First-principles data

| Crystal | System | Method | Remark | Result |
|---|---|---|---|---|
| O3 adsorption complex on clean Cu(111) | molecular adsorption, coverage 1.14 nm⁻² | rev-vdW-DF2 | at best metastable, as a reacted form is lower in r2SCAN+rVV10 | shortest bond length between an O atom of the adsorbate and an Cu atom of the surface 1.96 Å |
| SiMe3(OEt) adsorbed on bare Cu2O(111) | molecular adsorption, coverage 0.81 nm⁻² | r²SCAN+rVV10 | - | shortest bond length between an O atom of the adsorbate and an Cu atom of the surface 1.96 Å; largest change in Si-O bond length on adsorption 0.059 Å; largest change in C-O bond length on adsorption 0.043 Å; largest change in Si-C bond length on adsorption -0.014 Å |